Rh4CoAl5 intermetallic in P4/mmm, #123; PBEsol+DMFT; largest persistent d-electron local moment in the paramagnet: 0.265 μ_B; max. instantaneous d moment: 1.359 μ_B; quasiparticle mass renormalisation: 1.339
FeSnPb intermetallic in Ima2, #46; PBEsol+DMFT; largest persistent d-electron local moment in the paramagnet: 1.607 μ_B; max. instantaneous d moment: 2.220 μ_B; quasiparticle mass renormalisation: 4.312
Ca2RhPt3 intermetallic in R-3m, #166; PBEsol+DMFT; largest persistent d-electron local moment in the paramagnet: 0.067 μ_B; max. instantaneous d moment: 1.123 μ_B; quasiparticle mass renormalisation: 1.057
manganese in P63/mmc, #194; PBEsol+DMFT; largest persistent d-electron local moment in the paramagnet: 0.416 μ_B; max. instantaneous d moment: 2.061 μ_B; quasiparticle mass renormalisation: 1.534
CoNi2Pd intermetallic in P4/mmm, #123; PBEsol+DMFT; largest persistent d-electron local moment in the paramagnet: 1.363 μ_B; max. instantaneous d moment: 1.791 μ_B; quasiparticle mass renormalisation: 2.906
FeCuGe in Cmcm, on the lattice of FeCuSi; PBEsol+DMFT; largest persistent d-electron local moment in the paramagnet: 0.892 μ_B; max. instantaneous d moment: 1.902 μ_B; quasiparticle mass renormalisation: 2.233
YRu2Li3 intermetallic in P6/mmm, #191; PBEsol+DMFT; largest persistent d-electron local moment in the paramagnet: 0.284 μ_B; max. instantaneous d moment: 1.488 μ_B; quasiparticle mass renormalisation: 1.315
InCr4NiSe8 in F-43m; PBEsol+DMFT; largest persistent d-electron local moment in the paramagnet: 3.249 μ_B; max. instantaneous d moment: 3.464 μ_B